Q: What does r2SCAN give for BaIn2Ga2 (I4/mmm) (wavelength: 633, thickness: 10)?
A: The CIELAB chroma is 5, the solar absorptance α_s (flat surface) is 38 %, the T_vis (daylight, 10 nm thick film) is 15 %, the bandwidth of hyperbolic dispersion is 0.00 eV and the variation of reflectance R with polarisation at 633 nm is 1 points.

Q: What does PBEsol give for Na2TiNiH6 (P4/mmm) (wavelength: 1064, thickness: 10)?
A: The CIELAB chroma is 23, the solar absorptance α_s (flat surface) is 48 %, the T_vis (daylight, 10 nm thick film) is 63 %, the bandwidth of hyperbolic dispersion is 0.00 eV and the variation of reflectance R with polarisation at 1064 nm is 27 points.

Task: estimate the PBEsol result for Lu2InC (P63/mmc) (wavelength: 633, thickness: 10).
Answer: CIELAB chroma 14, solar absorptance α_s (flat surface) 46 %, T_vis (daylight, 10 nm thick film) 39 %, bandwidth of hyperbolic dispersion 0.00 eV and variation of reflectance R with polarisation at 633 nm 16 points

Q: What does PBEsol give for TaSeS (P63mc) (wavelength: 633, thickness: 200)?
A: The CIELAB chroma is 14, the solar absorptance α_s (flat surface) is 61 %, the T_vis (daylight, 200 nm thick film) is 2 %, the bandwidth of hyperbolic dispersion is 0.05 eV and the variation of reflectance R with polarisation at 633 nm is 2 points.